| Compound | Space group | System | Functional | Result |
|---|---|---|---|---|
| Sc₄SeTe₃ | Cmmm | under uniaxial strain of +2.4% in the [100] direction | LDA | density of states within about 0.2 eV of the Fermi level 0.654 states/eV per atom |
| AsSbY₂ | P3m1 | - | N12-SX | density of states within about 0.2 eV of the Fermi level 0.118 states/eV per atom |
| rock salt GaTe | Fm-3m | uniaxially strained by +1.5% along [001], zero transverse strain | r²SCAN | density of states within about 0.2 eV of the Fermi level 0.406 states/eV per atom; mean Fermi velocity 11.06 10⁵ m/s; energy relative to the unstrained cell 1.154 meV/atom; uniaxial stress, positive in tension 1.169 GPa |
| YLu₂Cu₃ intermetallic | P4/mmm | at the lattice parameters of YLu₂Au₃ | r²SCAN | density of states within about 0.2 eV of the Fermi level 0.542 states/eV per atom |
| Nb6AlSb | Pm-3 | - | HSE06 | density of states within about 0.2 eV of the Fermi level 1.068 states/eV per atom |
| Ag₄NiIn₃ intermetallic | P2/m | (100) plane strained biaxially by +2% | PBEsol | density of states within about 0.2 eV of the Fermi level 0.335 states/eV per atom; energy relative to the unstrained cell 5.195 meV/atom; mean in-plane stress, positive in tension 2.292 GPa |
| Ni3AuInBi | P-6m2 | on the lattice of Ni3CuInBi | r²SCAN | density of states within about 0.2 eV of the Fermi level 0.467 states/eV per atom |
| Co₂Pt₅Ni₃ intermetallic | C2/m | +1.6% (001) biaxial strain, out-of-plane dimension fixed | PBEsol | density of states within about 0.2 eV of the Fermi level 1.292 states/eV per atom; spin polarisation near the Fermi level -59.19 %; largest spin moment on one atom 1.955 μB; mean in-plane stress, positive in tension 8.418 GPa |